First-principles data

Nd-Zn-Ga compound NdZnGa (P63mc); GGA-PBEsol (remark: 4f moments left out); magnetic moment 0.00 μB per atom
NiThN2 (nickel thorium nitride) (Cmcm); r²SCAN (remark: the magnetic order is undecided); magnetic moment 0.04 μB per atom